compound & case & theory & remark & trap energy E$_T$ − E$_V$ for the +1/0 transition, with respect to the a-InGa$_3$Zn$_2$O$_8$ valence band [eV] \\
\hline
an O vacancy with added S near the interface of amorphous HfO2 on amorphous InGa3Zn2O8 & 0.7 Å into the amorphous InGa3Zn2O8 from interface 1 & HSE06 & one site in one model; a metastable level; includes a wider rearrangement of the stack; this method missed its lab check & 1.52 \\
oxygen vacancy near the a-Al$_2$O$_3$/a-InGa$_3$Zn$_2$O$_8$ interface & 3.0 Å from interface 1 in a-Al$_2$O$_3$, coordinated by 3 Al & r2SCAN & one site in one model; one charge is only metastable; the same calculation in HSE06 missed its lab check & 1.90 \\